Relaxed structures from a DFT study of a neutral As atom on C's site in H-covered diamond(001)-2×1

They can include metastable forms and reference structures, such as a clean host or a free molecule. Learned potentials proposed many of the starting structures, and made any amorphous part.

A slab (AsC223H31), relaxed in r2SCAN+rVV10 with the first 48 atoms held:
255
Lattice="10.0618 0 0 0 10.0618 0 0 0 25" pbc="T T F"
H 1.184 0 6
H 3.847 0 6
H 6.215 0 6
H 8.878 0 6
H 1.184 2.515 6
H 3.847 2.515 6
H 6.215 2.515 6
H 8.878 2.515 6
H 1.184 5.031 6
H 3.847 5.031 6
H 6.215 5.031 6
H 8.878 5.031 6
H 1.184 7.546 6
H 3.847 7.546 6
H 6.215 7.546 6
H 8.878 7.546 6
C 0.8 0 7.01
C 4.231 0 7.01
C 5.831 0 7.01
C 9.262 0 7.01
C 0.8 2.515 7.01
C 4.231 2.515 7.01
C 5.831 2.515 7.01
C 9.262 2.515 7.01
C 0.8 5.031 7.01
C 4.231 5.031 7.01
C 5.831 5.031 7.01
C 9.262 5.031 7.01
C 0.8 7.546 7.01
C 4.231 7.546 7.01
C 5.831 7.546 7.01
C 9.262 7.546 7.01
C 1.258 1.258 7.785
C 3.773 1.258 7.785
C 6.289 1.258 7.785
C 8.804 1.258 7.785
C 1.258 3.773 7.785
C 3.773 3.773 7.785
C 6.289 3.773 7.785
C 8.804 3.773 7.785
C 1.258 6.289 7.785
C 3.773 6.289 7.785
C 6.289 6.289 7.785
C 8.804 6.289 7.785
C 1.258 8.804 7.785
C 3.773 8.804 7.785
C 6.289 8.804 7.785
C 8.804 8.804 7.785
C 2.516 1.258 8.623
C 7.546 1.258 8.623
C 2.516 3.773 8.623
C 7.546 3.773 8.623
C 2.516 6.289 8.623
C 7.546 6.289 8.623
C 2.516 8.804 8.623
C 7.546 8.804 8.623
C 0 1.258 8.782
C 5.031 1.258 8.782
C 0 3.773 8.781
C 5.031 3.773 8.781
C 0 6.289 8.782
C 5.031 6.289 8.782
C 0 8.804 8.782
C 5.031 8.804 8.782
C 2.516 0 9.546
C 7.546 0 9.546
C 2.516 2.516 9.546
C 7.546 2.516 9.546
C 2.516 5.031 9.546
C 7.546 5.031 9.546
C 2.516 7.546 9.546
C 7.546 7.546 9.546
C 0 0 9.633
C 5.031 0 9.633
C 0 2.516 9.633
C 5.031 2.516 9.633
C 0 5.031 9.633
C 5.031 5.031 9.633
C 0 7.546 9.633
C 5.031 7.546 9.633
C 1.27 0 10.48
C 3.762 0 10.481
C 6.3 0 10.481
C 8.792 0.001 10.48
C 1.27 2.516 10.481
C 3.762 2.516 10.481
C 6.3 2.516 10.481
C 8.792 2.516 10.481
C 1.27 5.031 10.481
C 3.762 5.031 10.481
C 6.3 5.03 10.481
C 8.792 5.03 10.481
C 1.27 7.546 10.481
C 3.762 7.546 10.481
C 6.3 7.546 10.481
C 8.792 7.546 10.48
C 1.271 1.259 11.37
C 3.761 1.259 11.37
C 6.301 1.259 11.37
C 8.791 1.259 11.37
C 1.271 3.773 11.37
C 3.761 3.773 11.371
C 6.301 3.773 11.371
C 8.791 3.773 11.37
C 1.271 6.288 11.37
C 3.761 6.288 11.37
C 6.301 6.288 11.37
C 8.791 6.287 11.37
C 1.271 8.804 11.369
C 3.761 8.804 11.369
C 6.301 8.804 11.369
C 8.791 8.804 11.369
C 0 1.259 12.256
C 2.516 1.259 12.262
C 5.031 1.259 12.258
C 7.545 1.259 12.262
C 0 3.773 12.257
C 2.516 3.773 12.264
C 5.031 3.773 12.26
C 7.545 3.773 12.263
C 0 6.288 12.256
C 2.516 6.287 12.262
C 5.031 6.287 12.258
C 7.545 6.287 12.262
C 0 8.804 12.254
C 2.517 8.804 12.261
C 5.031 8.804 12.257
C 7.545 8.804 12.261
C 0 0 13.148
C 2.517 0.001 13.144
C 7.546 0.002 13.144
C 2.516 2.517 13.148
C 7.544 2.517 13.148
C 2.516 5.03 13.148
C 7.544 5.029 13.148
C 0 7.546 13.148
C 2.517 7.545 13.144
C 7.546 7.545 13.144
C 5.032 0.001 13.151
C 0 2.516 13.152
C 5.03 2.517 13.156
C 0 5.03 13.152
C 5.03 5.029 13.156
C 5.032 7.545 13.151
C 1.271 -0.001 14.033
C 3.761 0.002 14.038
C 6.303 0.002 14.037
C 8.79 0 14.034
C 1.273 2.516 14.039
C 3.759 2.517 14.045
C 6.3 2.518 14.045
C 8.789 2.516 14.038
C 1.273 5.031 14.039
C 3.759 5.029 14.045
C 6.3 5.028 14.045
C 8.789 5.03 14.038
C 1.271 7.547 14.033
C 3.761 7.545 14.038
C 6.303 7.544 14.037
C 8.79 7.546 14.034
C 1.27 1.254 14.923
C 3.761 1.26 14.932
C 6.302 1.261 14.932
C 8.791 1.256 14.924
C 1.273 3.773 14.932
C 3.758 3.773 14.942
C 6.296 3.773 14.943
C 8.789 3.773 14.928
C 1.27 6.292 14.923
C 3.761 6.286 14.932
C 6.302 6.285 14.932
C 8.791 6.29 14.924
C 1.271 8.804 14.921
C 3.761 8.804 14.921
C 6.307 8.804 14.919
C 8.792 8.804 14.923
C -0.001 1.256 15.761
C 5.033 1.263 15.777
C 5.02 3.773 15.798
C 10.06 3.773 15.765
C -0.001 6.29 15.761
C 5.033 6.284 15.777
C 0.001 8.804 15.761
C 5.039 8.804 15.75
C 2.51 1.25 15.865
C 7.549 1.256 15.869
C 2.519 3.773 15.886
C 7.545 3.773 15.877
C 2.51 6.296 15.865
C 7.549 6.291 15.869
C 2.513 8.804 15.863
C 7.551 8.804 15.866
C 10.06 2.513 16.613
C 10.06 5.033 16.613
C 0.002 7.547 16.613
C 5.039 7.554 16.603
C 0.002 10.061 16.613
C 5.039 10.054 16.603
C 5.022 2.527 16.662
C 5.022 5.019 16.662
C 2.505 2.495 16.8
C 7.551 2.506 16.795
C 7.551 5.04 16.795
C 2.505 5.052 16.801
C 7.551 7.549 16.793
C 2.516 7.555 16.79
C 2.516 10.053 16.79
C 7.551 10.059 16.793
C 3.825 2.422 17.622
C 1.163 2.51 17.603
C 6.216 2.512 17.628
C 8.894 2.512 17.605
C 1.163 5.036 17.603
C 6.216 5.035 17.628
C 8.894 5.034 17.605
C 3.825 5.124 17.622
C 1.17 7.549 17.605
C 8.895 7.548 17.604
C 3.872 7.577 17.585
C 6.207 7.553 17.598
C 3.872 10.031 17.585
C 1.17 10.06 17.605
C 6.207 10.055 17.598
C 8.895 10.06 17.604
C 4.212 1.183 18.403
C 5.847 1.236 18.419
C 0.811 1.256 18.416
C 9.25 1.255 18.416
C 0.811 3.773 18.41
C 9.254 3.773 18.412
C 0.811 6.291 18.416
C 5.847 6.311 18.419
C 9.25 6.291 18.416
C 4.212 6.364 18.403
C 0.812 8.804 18.416
C 4.224 8.804 18.397
C 5.849 8.804 18.408
C 9.251 8.804 18.415
C 6.055 3.773 18.479
As 4.081 3.773 18.99
H 3.781 1.144 19.41
H 6.264 1.218 19.431
H 1.243 1.26 19.422
H 8.819 1.254 19.422
H 1.234 3.773 19.418
H 6.686 3.773 19.371
H 8.841 3.773 19.424
H 1.243 6.286 19.422
H 6.264 6.329 19.431
H 8.819 6.292 19.422
H 3.781 6.402 19.41
H 1.242 8.804 19.423
H 3.784 8.804 19.4
H 6.274 8.804 19.417
H 8.82 8.804 19.421

A slab (AsC223H32, net moment 1 μB), relaxed in r2SCAN+rVV10 with the first 48 atoms held:
256
Lattice="10.0618 0 0 0 10.0618 0 0 0 27.5" pbc="T T F"
H 1.184 0 6
H 3.847 0 6
H 6.215 0 6
H 8.878 0 6
H 1.184 2.515 6
H 3.847 2.515 6
H 6.215 2.515 6
H 8.878 2.515 6
H 1.184 5.031 6
H 3.847 5.031 6
H 6.215 5.031 6
H 8.878 5.031 6
H 1.184 7.546 6
H 3.847 7.546 6
H 6.215 7.546 6
H 8.878 7.546 6
C 0.8 0 7.01
C 4.231 0 7.01
C 5.831 0 7.01
C 9.262 0 7.01
C 0.8 2.515 7.01
C 4.231 2.515 7.01
C 5.831 2.515 7.01
C 9.262 2.515 7.01
C 0.8 5.031 7.01
C 4.231 5.031 7.01
C 5.831 5.031 7.01
C 9.262 5.031 7.01
C 0.8 7.546 7.01
C 4.231 7.546 7.01
C 5.831 7.546 7.01
C 9.262 7.546 7.01
C 1.258 1.258 7.784
C 3.773 1.258 7.784
C 6.289 1.258 7.784
C 8.804 1.258 7.784
C 1.258 3.773 7.784
C 3.773 3.773 7.784
C 6.289 3.773 7.784
C 8.804 3.773 7.784
C 1.258 6.289 7.784
C 3.773 6.289 7.784
C 6.289 6.289 7.784
C 8.804 6.289 7.784
C 1.258 8.804 7.784
C 3.773 8.804 7.784
C 6.289 8.804 7.784
C 8.804 8.804 7.784
C 2.516 1.258 8.623
C 7.546 1.258 8.623
C 2.516 3.773 8.623
C 7.546 3.773 8.623
C 2.516 6.289 8.623
C 7.546 6.289 8.623
C 2.516 8.804 8.623
C 7.546 8.804 8.624
C 0 1.258 8.782
C 5.031 1.258 8.781
C 0 3.773 8.781
C 5.031 3.773 8.781
C 0 6.289 8.782
C 5.031 6.289 8.781
C 0 8.804 8.782
C 5.031 8.804 8.782
C 2.516 0 9.546
C 7.546 0 9.546
C 2.516 2.516 9.546
C 7.546 2.516 9.546
C 2.516 5.031 9.546
C 7.546 5.031 9.546
C 2.516 7.546 9.546
C 7.546 7.546 9.546
C 0 0 9.633
C 5.031 0 9.633
C 0 2.516 9.633
C 5.031 2.516 9.633
C 0 5.031 9.633
C 5.031 5.031 9.633
C 0 7.546 9.633
C 5.031 7.546 9.633
C 1.27 0 10.48
C 3.762 0 10.481
C 6.299 0 10.481
C 8.792 0.001 10.48
C 1.27 2.516 10.481
C 3.762 2.516 10.481
C 6.299 2.516 10.481
C 8.792 2.516 10.48
C 1.27 5.031 10.481
C 3.762 5.031 10.481
C 6.299 5.03 10.481
C 8.792 5.03 10.48
C 1.27 7.546 10.48
C 3.762 7.546 10.481
C 6.299 7.546 10.481
C 8.792 7.546 10.48
C 1.272 1.259 11.37
C 3.761 1.259 11.371
C 6.3 1.259 11.37
C 8.791 1.259 11.369
C 1.272 3.773 11.37
C 3.76 3.773 11.371
C 6.3 3.773 11.371
C 8.791 3.773 11.37
C 1.272 6.288 11.37
C 3.761 6.288 11.371
C 6.301 6.288 11.37
C 8.791 6.287 11.369
C 1.272 8.804 11.369
C 3.761 8.804 11.369
C 6.301 8.804 11.369
C 8.791 8.804 11.368
C 0.001 1.258 12.255
C 2.517 1.259 12.263
C 5.03 1.259 12.259
C 7.545 1.259 12.262
C 0.001 3.773 12.257
C 2.517 3.773 12.264
C 5.03 3.773 12.26
C 7.545 3.773 12.263
C 0.001 6.288 12.256
C 2.517 6.287 12.263
C 5.03 6.287 12.259
C 7.545 6.287 12.261
C 0.001 8.804 12.253
C 2.518 8.804 12.262
C 5.03 8.804 12.257
C 7.545 8.804 12.26
C 0.001 -0.001 13.147
C 2.517 0.001 13.145
C 7.545 0.002 13.143
C 2.517 2.517 13.15
C 7.544 2.517 13.147
C 2.517 5.03 13.15
C 7.544 5.029 13.147
C 0.001 7.547 13.147
C 2.517 7.545 13.145
C 7.546 7.545 13.143
C 5.03 0.001 13.152
C 0.001 2.516 13.151
C 5.029 2.517 13.157
C 0.001 5.03 13.151
C 5.029 5.029 13.157
C 5.031 7.545 13.151
C 3.761 0.002 14.04
C 6.301 0.003 14.037
C 8.791 -0.001 14.031
C 1.273 2.515 14.04
C 3.759 2.518 14.048
C 6.298 2.518 14.045
C 8.79 2.515 14.035
C 1.274 5.03 14.04
C 3.759 5.029 14.048
C 6.299 5.029 14.045
C 8.79 5.031 14.035
C 1.273 7.546 14.034
C 3.761 7.544 14.04
C 6.302 7.545 14.036
C 8.792 7.547 14.031
C 1.272 10.061 14.034
C 1.27 1.254 14.923
C 3.76 1.262 14.937
C 6.299 1.263 14.933
C 8.791 1.254 14.918
C 1.273 3.773 14.933
C 3.758 3.773 14.947
C 6.295 3.773 14.943
C 8.79 3.773 14.922
C 1.272 6.291 14.924
C 3.762 6.285 14.936
C 6.302 6.286 14.93
C 8.793 6.292 14.918
C 1.272 8.803 14.922
C 3.761 8.804 14.924
C 6.306 8.805 14.919
C 8.793 8.804 14.92
C 5.029 1.266 15.785
C 10.06 1.254 15.758
C 5.019 3.775 15.803
C 10.06 3.772 15.762
C 0.001 6.291 15.759
C 5.035 6.283 15.78
C 0.001 8.803 15.76
C 5.039 8.805 15.752
C 2.509 1.25 15.87
C 7.549 1.253 15.861
C 2.518 3.773 15.892
C 7.546 3.773 15.868
C 2.512 6.294 15.872
C 7.553 6.294 15.859
C 2.513 8.803 15.866
C 7.55 8.805 15.863
C 10.055 2.509 16.606
C 10.06 5.034 16.608
C 0.002 7.547 16.612
C 5.041 7.554 16.606
C 0 10.059 16.611
C 5.038 10.056 16.607
C 5.019 2.537 16.677
C 5.028 5.018 16.669
C 2.498 2.496 16.809
C 7.553 2.499 16.779
C 2.507 5.047 16.812
C 7.558 5.048 16.777
C 2.517 7.553 16.795
C 7.553 7.55 16.788
C 2.515 10.053 16.793
C 7.551 10.059 16.789
C 3.81 2.424 17.646
C 1.151 2.508 17.602
C 6.228 2.513 17.625
C 8.885 2.508 17.592
C 1.156 5.033 17.607
C 6.237 5.039 17.62
C 8.889 5.036 17.591
C 3.837 5.121 17.636
C 1.168 7.546 17.607
C 8.894 7.547 17.6
C 3.875 7.576 17.59
C 6.211 7.554 17.597
C 3.872 10.031 17.589
C 1.167 10.059 17.606
C 6.208 10.058 17.598
C 8.893 10.059 17.6
C 4.213 1.18 18.412
C 5.851 1.239 18.422
C 0.802 1.255 18.415
C 9.242 1.255 18.41
C 0.773 3.768 18.401
C 6.159 3.78 18.448
C 9.236 3.771 18.391
C 0.804 6.288 18.418
C 5.86 6.312 18.419
C 9.244 6.289 18.41
C 4.223 6.363 18.41
C 0.809 8.803 18.416
C 4.227 8.804 18.4
C 5.853 8.805 18.408
C 9.248 8.803 18.412
As 4.1 3.784 19.027
H 3.793 1.13 19.422
H 6.268 1.22 19.434
H 1.231 1.262 19.423
H 8.808 1.257 19.415
H 1.16 3.764 19.418
H 6.756 3.779 19.358
H 8.825 3.772 19.403
H 1.232 6.281 19.425
H 6.28 6.331 19.429
H 8.809 6.287 19.415
H 3.792 6.405 19.417
H 1.236 8.804 19.424
H 3.79 8.803 19.404
H 6.28 8.805 19.416
H 8.815 8.803 19.418
H 2.716 4.264 19.793

A slab (AsC223H32, net moment 1 μB), relaxed in r2SCAN+rVV10 with the first 48 atoms held:
256
Lattice="10.0618 0 0 0 10.0618 0 0 0 27.5" pbc="T T F"
H 1.184 0 6
H 3.847 0 6
H 6.215 0 6
H 8.878 0 6
H 1.184 2.515 6
H 3.847 2.515 6
H 6.215 2.515 6
H 8.878 2.515 6
H 1.184 5.031 6
H 3.847 5.031 6
H 6.215 5.031 6
H 8.878 5.031 6
H 1.184 7.546 6
H 3.847 7.546 6
H 6.215 7.546 6
H 8.878 7.546 6
C 0.8 0 7.01
C 4.231 0 7.01
C 5.831 0 7.01
C 9.262 0 7.01
C 0.8 2.515 7.01
C 4.231 2.515 7.01
C 5.831 2.515 7.01
C 9.262 2.515 7.01
C 0.8 5.031 7.01
C 4.231 5.031 7.01
C 5.831 5.031 7.01
C 9.262 5.031 7.01
C 0.8 7.546 7.01
C 4.231 7.546 7.01
C 5.831 7.546 7.01
C 9.262 7.546 7.01
C 1.258 1.258 7.784
C 3.773 1.258 7.784
C 6.289 1.258 7.784
C 8.804 1.258 7.784
C 1.258 3.773 7.784
C 3.773 3.773 7.784
C 6.289 3.773 7.784
C 8.804 3.773 7.784
C 1.258 6.289 7.784
C 3.773 6.289 7.784
C 6.289 6.289 7.784
C 8.804 6.289 7.784
C 1.258 8.804 7.784
C 3.773 8.804 7.784
C 6.289 8.804 7.784
C 8.804 8.804 7.784
C 2.516 1.258 8.624
C 7.546 1.258 8.623
C 2.516 3.773 8.624
C 7.546 3.773 8.623
C 2.516 6.289 8.624
C 7.546 6.289 8.623
C 2.516 8.804 8.624
C 7.546 8.804 8.623
C 0.001 1.258 8.781
C 5.03 1.258 8.781
C 0.001 3.773 8.781
C 5.03 3.773 8.781
C 0.001 6.289 8.781
C 5.03 6.289 8.781
C 0.001 8.804 8.781
C 5.03 8.804 8.781
C 2.516 0 9.547
C 7.546 0 9.546
C 2.516 2.515 9.547
C 7.546 2.515 9.546
C 2.516 5.031 9.547
C 7.546 5.031 9.546
C 2.516 7.546 9.547
C 7.546 7.546 9.546
C 0.001 0 9.633
C 5.03 0 9.633
C 0.001 2.515 9.633
C 5.03 2.515 9.633
C 0.001 5.031 9.633
C 5.03 5.031 9.633
C 0.001 7.546 9.633
C 5.03 7.546 9.633
C 1.271 0 10.482
C 3.761 0 10.482
C 6.298 0 10.48
C 8.794 0 10.48
C 1.27 2.515 10.482
C 3.761 2.515 10.482
C 6.298 2.515 10.48
C 8.794 2.515 10.479
C 1.271 5.03 10.482
C 3.761 5.03 10.482
C 6.298 5.031 10.48
C 8.794 5.031 10.48
C 1.271 7.546 10.482
C 3.761 7.546 10.482
C 6.298 7.546 10.48
C 8.794 7.546 10.479
C 1.272 1.258 11.372
C 3.759 1.258 11.372
C 6.299 1.258 11.369
C 8.792 1.258 11.368
C 1.272 3.773 11.372
C 3.759 3.773 11.372
C 6.299 3.773 11.369
C 8.792 3.773 11.368
C 1.273 6.288 11.371
C 3.759 6.288 11.371
C 6.299 6.289 11.368
C 8.793 6.289 11.368
C 1.273 8.805 11.371
C 3.759 8.805 11.371
C 6.299 8.804 11.368
C 8.793 8.804 11.368
C 0.003 1.258 12.257
C 2.516 1.259 12.268
C 5.027 1.259 12.259
C 7.545 1.258 12.257
C 0.003 3.773 12.257
C 2.516 3.772 12.268
C 5.027 3.772 12.259
C 7.545 3.773 12.257
C 0.004 6.288 12.256
C 2.517 6.288 12.267
C 5.027 6.288 12.258
C 7.546 6.289 12.256
C 0.004 8.804 12.256
C 2.517 8.805 12.267
C 5.027 8.805 12.258
C 7.546 8.803 12.256
C 7.544 2.515 13.139
C 7.546 5.032 13.136
C 7.547 7.546 13.138
C 7.546 10.06 13.136
C 0.003 0.001 13.151
C 2.516 0.003 13.153
C 5.027 0.002 13.154
C 0.002 2.515 13.153
C 2.515 2.515 13.156
C 5.026 2.515 13.157
C 0.003 5.03 13.151
C 2.516 5.028 13.153
C 5.027 5.029 13.154
C 0.006 7.546 13.151
C 2.518 7.546 13.151
C 5.029 7.546 13.152
C 1.274 0.002 14.046
C 6.299 2.515 14.034
C 8.787 2.515 14.029
C 1.274 5.029 14.046
C 6.302 5.032 14.028
C 8.789 5.033 14.026
C 1.28 7.546 14.046
C 3.759 7.546 14.047
C 6.302 7.546 14.03
C 8.795 7.546 14.027
C 6.302 10.06 14.028
C 8.789 10.06 14.026
C 3.755 0.005 14.052
C 1.274 2.515 14.05
C 3.755 2.515 14.057
C 3.755 5.025 14.052
C 1.267 1.258 14.942
C 6.303 1.251 14.915
C 8.784 1.253 14.911
C 1.267 3.773 14.942
C 6.303 3.78 14.915
C 8.784 3.778 14.911
C 1.278 6.285 14.936
C 3.762 6.283 14.937
C 6.306 6.288 14.915
C 8.796 6.291 14.913
C 1.278 8.808 14.936
C 3.762 8.809 14.937
C 6.306 8.805 14.915
C 8.796 8.801 14.913
C 3.753 1.265 14.955
C 3.753 3.766 14.955
C 5.027 1.261 15.783
C 10.042 1.255 15.756
C 5.027 3.77 15.783
C 10.042 3.776 15.756
C 0.002 6.29 15.76
C 5.041 6.283 15.761
C 7.554 6.293 15.847
C 0.002 8.803 15.76
C 5.041 8.81 15.761
C 7.554 8.8 15.847
C 2.513 1.264 15.921
C 7.541 1.253 15.851
C 2.513 3.767 15.921
C 7.541 3.778 15.851
C 2.523 6.282 15.894
C 2.523 8.81 15.894
C 5.048 0.004 16.632
C 5.132 2.515 16.567
C 9.993 2.515 16.596
C 5.048 5.027 16.632
C 10.054 5.034 16.609
C 0.004 7.546 16.612
C 5.049 7.546 16.595
C 10.054 10.058 16.609
C 2.524 0.012 16.845
C 2.405 2.515 16.842
C 7.53 2.515 16.771
C 2.524 5.019 16.845
C 7.555 5.045 16.766
C 2.524 7.546 16.807
C 7.557 7.546 16.772
C 7.555 10.047 16.766
C 1.146 0.005 17.622
C 1.046 2.515 17.576
C 6.187 2.515 17.599
C 8.833 2.515 17.581
C 1.146 5.026 17.622
C 6.244 5.045 17.584
C 8.876 5.041 17.583
C 1.166 7.546 17.616
C 3.89 7.546 17.582
C 6.226 7.546 17.58
C 8.891 7.546 17.592
C 6.244 10.048 17.584
C 8.876 10.052 17.583
C 3.915 5.058 17.662
C 3.915 10.035 17.662
C 5.956 1.233 18.42
C 0.721 1.26 18.41
C 9.189 1.251 18.39
C 0.721 3.771 18.41
C 5.956 3.798 18.42
C 9.188 3.78 18.39
C 0.793 6.287 18.424
C 4.252 6.337 18.398
C 5.881 6.306 18.397
C 9.232 6.291 18.406
C 0.793 8.806 18.424
C 4.252 8.756 18.398
C 5.881 8.787 18.397
C 9.232 8.802 18.406
C 4.438 1.02 18.703
As 3.281 2.515 18.725
C 4.438 4.011 18.703
H 6.523 1.249 19.357
H 8.752 1.243 19.393
H 1.123 1.295 19.422
H 1.123 3.736 19.422
H 6.524 3.782 19.357
H 8.752 3.788 19.393
H 1.212 6.285 19.436
H 6.314 6.313 19.403
H 8.791 6.291 19.407
H 3.825 6.369 19.405
H 3.825 8.724 19.405
H 1.212 8.808 19.436
H 6.314 8.78 19.403
H 8.791 8.802 19.407
H 4.323 0.597 19.704
H 4.323 4.434 19.704

A slab (AsC223H32, net moment 1 μB), relaxed in r2SCAN+rVV10 with the first 48 atoms held:
256
Lattice="10.0618 0 0 0 10.0618 0 0 0 27.5" pbc="T T F"
H 1.184 0 6
H 3.847 0 6
H 6.215 0 6
H 8.878 0 6
H 1.184 2.515 6
H 3.847 2.515 6
H 6.215 2.515 6
H 8.878 2.515 6
H 1.184 5.031 6
H 3.847 5.031 6
H 6.215 5.031 6
H 8.878 5.031 6
H 1.184 7.546 6
H 3.847 7.546 6
H 6.215 7.546 6
H 8.878 7.546 6
C 0.8 0 7.01
C 4.231 0 7.01
C 5.831 0 7.01
C 9.262 0 7.01
C 0.8 2.515 7.01
C 4.231 2.515 7.01
C 5.831 2.515 7.01
C 9.262 2.515 7.01
C 0.8 5.031 7.01
C 4.231 5.031 7.01
C 5.831 5.031 7.01
C 9.262 5.031 7.01
C 0.8 7.546 7.01
C 4.231 7.546 7.01
C 5.831 7.546 7.01
C 9.262 7.546 7.01
C 1.258 1.258 7.784
C 3.773 1.258 7.784
C 6.289 1.258 7.784
C 8.804 1.258 7.784
C 1.258 3.773 7.784
C 3.773 3.773 7.784
C 6.289 3.773 7.784
C 8.804 3.773 7.784
C 1.258 6.289 7.784
C 3.773 6.289 7.784
C 6.289 6.289 7.784
C 8.804 6.289 7.784
C 1.258 8.804 7.784
C 3.773 8.804 7.784
C 6.289 8.804 7.784
C 8.804 8.804 7.784
C 2.515 1.258 8.623
C 7.546 1.258 8.623
C 2.515 3.773 8.623
C 7.546 3.773 8.623
C 2.515 6.289 8.623
C 7.546 6.289 8.623
C 2.515 8.804 8.623
C 7.546 8.804 8.623
C 0 1.258 8.782
C 5.031 1.258 8.782
C 0 3.773 8.782
C 5.031 3.773 8.782
C 0 6.289 8.781
C 5.031 6.289 8.781
C 0 8.804 8.781
C 5.031 8.804 8.781
C 2.515 0 9.546
C 7.546 0 9.546
C 2.515 2.515 9.547
C 7.546 2.515 9.546
C 2.515 5.031 9.546
C 7.546 5.031 9.546
C 2.515 7.546 9.545
C 7.546 7.546 9.544
C 0 0 9.633
C 5.031 0 9.633
C 0 2.515 9.634
C 5.031 2.515 9.634
C 0 5.031 9.633
C 5.031 5.031 9.633
C 0 7.546 9.633
C 5.031 7.546 9.633
C 1.27 0 10.481
C 3.761 0 10.481
C 6.3 0 10.481
C 8.793 0 10.481
C 1.27 2.515 10.482
C 3.761 2.515 10.482
C 6.3 2.515 10.481
C 8.793 2.515 10.481
C 1.27 5.031 10.481
C 3.761 5.031 10.481
C 6.3 5.031 10.481
C 8.793 5.031 10.481
C 1.27 7.546 10.48
C 3.761 7.546 10.48
C 6.301 7.546 10.479
C 8.791 7.546 10.479
C 1.271 1.258 11.371
C 3.76 1.258 11.371
C 6.302 1.258 11.371
C 8.791 1.258 11.371
C 1.271 3.773 11.371
C 3.76 3.773 11.371
C 6.302 3.773 11.371
C 8.791 3.773 11.371
C 1.271 6.29 11.369
C 3.76 6.29 11.369
C 6.302 6.29 11.368
C 8.79 6.29 11.368
C 1.271 8.803 11.369
C 3.76 8.803 11.369
C 6.302 8.803 11.368
C 8.79 8.803 11.368
C 0.001 1.257 12.258
C 2.515 1.257 12.265
C 5.03 1.257 12.258
C 7.546 1.258 12.264
C 0.001 3.774 12.258
C 2.515 3.774 12.265
C 5.03 3.774 12.258
C 7.546 3.773 12.264
C 2.515 6.29 12.263
C 5.032 6.291 12.254
C 7.546 6.289 12.261
C 10.06 6.291 12.254
C 2.515 8.802 12.263
C 5.032 8.802 12.254
C 7.546 8.804 12.261
C 10.06 8.802 12.254
C 7.546 0.001 13.147
C 7.546 2.515 13.149
C 2.515 5.034 13.147
C 5.035 5.037 13.147
C 7.546 5.03 13.147
C 10.058 5.037 13.147
C 7.546 7.546 13.144
C 2.515 10.059 13.147
C 5.035 10.055 13.147
C 10.058 10.056 13.147
C 0 2.515 13.155
C 2.515 2.515 13.151
C 5.031 2.515 13.155
C 0 7.546 13.151
C 2.515 7.546 13.152
C 5.031 7.546 13.151
C 1.273 2.515 14.046
C 3.757 2.515 14.046
C 6.301 2.515 14.043
C 8.792 2.515 14.043
C 1.26 5.043 14.032
C 3.771 5.043 14.032
C 6.301 5.033 14.038
C 8.792 5.033 14.038
C 1.271 7.546 14.046
C 3.76 7.546 14.046
C 6.301 7.546 14.035
C 8.792 7.546 14.035
C 1.26 10.05 14.032
C 3.771 10.05 14.032
C 6.301 10.06 14.038
C 8.792 10.06 14.038
C 1.255 1.234 14.92
C 3.775 1.234 14.92
C 6.302 1.257 14.931
C 8.791 1.257 14.931
C 1.255 3.797 14.92
C 3.775 3.797 14.92
C 6.302 3.774 14.931
C 8.791 3.774 14.931
C 1.268 6.293 14.939
C 3.763 6.293 14.939
C 6.302 6.291 14.924
C 8.791 6.291 14.924
C 1.268 8.8 14.939
C 3.763 8.8 14.939
C 6.302 8.802 14.924
C 8.791 8.802 14.924
C 2.515 1.116 15.803
C 5.038 1.253 15.79
C 10.054 1.253 15.79
C 5.038 3.778 15.79
C 10.054 3.778 15.79
C 2.515 3.915 15.803
C 5.035 6.29 15.773
C 10.057 6.29 15.773
C 5.035 8.802 15.773
C 10.057 8.802 15.773
C 7.546 1.252 15.865
C 7.546 3.779 15.865
C 2.515 6.311 15.901
C 7.546 6.295 15.859
C 2.515 8.781 15.901
C 7.546 8.798 15.859
C 5.047 5.035 16.634
C 10.046 5.035 16.634
C 5.037 7.546 16.623
C 10.055 7.546 16.623
C 5.047 10.058 16.634
C 10.046 10.058 16.634
C 5.084 2.515 16.665
C 10.009 2.515 16.665
C 7.546 2.515 16.783
C 7.546 5.049 16.779
C 2.515 5.073 16.831
C 2.515 7.546 16.824
C 7.546 7.546 16.787
C 2.515 10.02 16.831
C 7.546 10.044 16.779
As 2.515 2.515 16.959
C 6.271 2.515 17.62
C 8.822 2.515 17.62
C 6.234 5.048 17.601
C 8.858 5.048 17.601
C 1.152 7.546 17.626
C 3.879 7.546 17.626
C 6.212 7.546 17.603
C 8.88 7.546 17.603
C 6.234 10.045 17.601
C 8.858 10.045 17.601
C 1.126 5.035 17.651
C 3.905 5.035 17.651
C 1.126 10.058 17.651
C 3.905 10.058 17.651
C 0.948 2.515 17.826
C 4.082 2.515 17.826
C 5.96 1.229 18.439
C 9.133 1.229 18.439
C 5.96 3.802 18.439
C 9.133 3.802 18.439
C 0.779 6.298 18.442
C 4.252 6.298 18.442
C 5.874 6.298 18.421
C 9.219 6.298 18.421
C 0.779 8.795 18.442
C 4.252 8.795 18.442
C 5.874 8.794 18.421
C 9.219 8.794 18.421
C 0.662 1.22 18.533
C 4.368 1.22 18.533
C 0.662 3.811 18.533
C 4.368 3.811 18.533
H 6.437 1.214 19.422
H 8.656 1.214 19.422
H 6.437 3.817 19.422
H 8.656 3.817 19.422
H 6.311 6.301 19.424
H 8.782 6.301 19.424
H 6.311 8.792 19.424
H 8.782 8.792 19.424
H 1.195 6.302 19.454
H 3.836 6.302 19.454
H 1.194 8.791 19.454
H 3.836 8.791 19.454
H 1.056 1.188 19.553
H 3.975 1.188 19.553
H 1.056 3.843 19.553
H 3.975 3.843 19.553
